crystal  symmetry  functional  mean interband ε″ (800–2500 nm)
PdSn4S3  Pm  r2SCAN+rVV10  11
Sc3VRu4  P4/mmm, tetragonal  DFT-r2SCAN  29
Pd2Pt5Cu2  C2/m  DFT-r2SCAN  75
V6Ga2Al  P-1, triclinic  DFT-r2SCAN  43
Ti3MoIr2  Cmmm, orthorhombic  DFT-r2SCAN  36
MoNiGe  Pnma, orthorhombic  DFT-r2SCAN  42
LaMgSn2  I-42m, tetragonal  DFT-r2SCAN  35
WRh5Pt6  Immm, orthorhombic  DFT-r2SCAN  93